Computed values

compound	method	remark	result
monolayer MoSe2 on VTe2	r2SCAN+rVV10	-	ideal work of separation (unrelaxed) 0.286 J m⁻²; interlayer spacing at the contact 3.67 Å; contact work function 4.84 eV; vacuum level (VL) shift due to the added sheet 0.0199 eV
cubic ScAs(100) on a hexagonal ZnO(10-10) substrate, coincidence cell 2	r2SCAN+rVV10 with HSE06 band edges	this method failed a lab check: a barrier's change between two metals on one substrate	electron barrier height -0.0470 eV; hole barrier height 2.57 eV